DFT results

Formula & Symmetry & Theory & Atomic volume [A^3/atom] \\
\hline
V2Mo2O11 & P1 & r²SCAN+rVV10 & 12.8 \\